{"formula": "LiIO3", "sg": "P63", "case": "(10-10) surface, 4.7 Å film", "xc": "SCAN", "electron affinity [eV]": 1.73}